Simulation summary

* gaseous RuF⁻, quintet, anion of: ruthenium monofluoride: PBE0-D3(BJ)//ωB97X-D3(BJ) (remark: the triplet is spin-contaminated, so the true gap may differ much) electronic energy of the triplet state with respect to the quintet state 0.39 eV